Simulation summary

1. InGaZnO4 (space group P2/m), F on O's site next to W on In's site, with its cations ordered, on the In site with 6 O neighbours at a mean 2.19 Å and the O site with 1 Ga + 3 In neighbours at a mean 2.15 Å, net spin 1 μB at charge +3 and 2 μB at charge +2: r2SCAN meta-GGA (remark: the pair isn't bound at some charges; from an extrapolated curve; such barriers missed their lab check, and real ones can be far lower) classical electron trapping barrier from configuration-coordinate potential energy curves, defect charge +3 before capture 0.13 eV, Marcus barrier for electron capture in charge state +3 0.12 eV, ΔEb for h⁺ capture (Marcus), initial charge state +2 0.12 eV
2. protolytic ligand substitution of TiBr4(g) with CH3C(O)OH(g) that produces Ti(CH3C(O)O)Br3(g) and releases HBr(g): ωB97X-D3(BJ) r(Ti–O) for the bond formed in the first product 1.99 Å, Mayer bond index for the Ti-O bond formed in the first product 1.26, first product's Hirshfeld charge on titanium 0.39 e, length of the newly formed H–Br bond in the second product 1.42 Å, Mayer bond order (MBO) of the newly formed H–Br bond in the second product 0.99
3. unmodified nickel (111), ordered monolayer of the sulfonic acid C12H26O3S (R-SO3H → RSO3* + ½ H2, R = dodecyl), packing density 3.21 molecules/nm², 1 per supercell: optB88-vdW on rev-vdW-DF2 geometries (remark: not checked against measurements; noisy by about 0.05 eV) bare-surface work function Φ0 5.38 eV
4. monoclinic ZrO2 (space group P21/c), Si on Zr's site, charge -1, C1 symmetry: PBEsol at r2SCAN's lattice average distance between the defect Si atom and 3 neighboring O atoms 1.694 Å
5. hafnium(IV) silicate (space group I41/amd, #141), point defect Co_{Hf}, charge -2, spin 3/2, about Cs symmetry, nucleus: Si with 4 O at 1.60 to 1.63 Å, 3.49 Å from the atom with the most spin: HSE06 hybrid DFT (remark: the isotropic part lacks core polarization) ²⁹Si a_iso -3.02 MHz, anisotropic ²⁹Si hyperfine constant b (A∥ = a + 2b) -0.53 MHz
6. fully NH-covered TiN(111), with NH on the N sites that continue the bulk lattice, O atom (bonded to H, and to Ti of the surface) of intact adsorbed OH, 1.08 nm⁻² coverage: r2SCAN ΔSCF on r2SCAN+rVV10 geometries (remark: not checked against measurements; an idealized termination; a bond of the surface opens) XPS chemical shift of O 1s vs. O bonded to 2 H in H2O(g) (adsorbate-free surface work function added) -5.01 eV, O 1s binding-energy shift excluding final-state relaxation, with the pre-adsorption surface work function added (reference: O bonded to 2 H in gas-phase H2O) -0.89 eV, final-state (FS) term of the O 1s CLS (ref. O bound to 2 H in H2O gas, adsorbate-free surface WF added) -4.12 eV
7. magnesium monoxide, point defect Al_{i}, q = +1, defect density 1×10²⁰ cm⁻³, without phonon-carrier scattering: PBEsol (partly with r2SCAN force constants) + T-matrix and Boltzmann transport (remark: the same calculation in r2SCAN missed its lab check on dopants that give free carriers; the defect's scattering is probably a little low) phonon thermal conductivity at 300 K including only the defect's force-constant perturbation and not its mass 30.0 W/(m K)
8. Mo(110) (clean surface), C atom (bonded to 3 H and Si; one of 3 alike) of intact adsorbed SiMe3F, 0.89 nm⁻² coverage: RPBE ΔSCF on r2SCAN+rVV10 geometries (remark: not checked against measurements; at best metastable, as a reacted form is lower; the hole is probably overscreened in this small cell) core-level C 1s binding-energy shift (relative to C bonded to 3 H and Si in gaseous SiMe3F, after adding the adsorbate-free surface's work function) -1.11 eV
9. an extra Ir atom in amorphous Ta2O5, charge +1, Fermi level at mid-gap, mean over cells' lowest sites: HSE06 on r2SCAN geometries (remark: not checked against measurements; a learned potential made the glass) formation energy with μ_Ir set to the energy of an isolated Ir atom -4.38 eV
10. amorphous In-Zn mixed oxide with a molar In-to-Zn ratio of 1:2, O atom (bonded to 1 In and 3 Zn; 2.45 Å from the defect) at an O vacancy holding two H (charge +2; as one H on metal and a hydroxyl; the missing O was bonded to 1 In and 3 Zn; nearest metals Zn at 1.7 Å, In at 1.9 Å, Zn at 2.2 Å, Zn at 2.7 Å and In at 3.3 Å): LAK on r2SCAN geometries (remark: such values missed their lab check; a learned potential made the glass) ¹⁷O quadrupole coupling C_Q (eQV_zz/h) -2.90 MHz
11. diamond cubic Si (space group Fd-3m), Au on Si's site next to interstitial Mn, net spin 3 μB at charge +1 and 4 μB at charge 0: r2SCAN meta-GGA (remark: may be a broken-symmetry spin state; such values missed their lab check) Franck–Condon energy EFC in final charge state +1, from the ground-state geometry of initial charge state 0 0.07 eV, dimensionless Huang–Rhys coupling constant S for the defect relaxing in charge state +1 from its charge 0 geometry 4.2, effective phonon energy ħΩ in charge state +1, along the +1/0 configuration coordinate 18 meV, Franck–Condon energy EFC in final charge state 0, from the ground-state geometry of initial charge state +1 0.06 eV, dimensionless Huang–Rhys coupling constant S for the defect relaxing in charge state 0 from its charge +1 geometry 3.4, effective phonon energy ħΩ in charge state 0, along the +1/0 configuration coordinate 17 meV
12. Sn_6 on bare CoSi2(111) terminated by a Si-Co-Si trilayer, unreacted with the surface: r2SCAN+rVV10 (remark: this method missed its lab check; a larger cell may hold a lower, longer shape) energy of the heaped or upright form relative to the flat-lying form 0.83 eV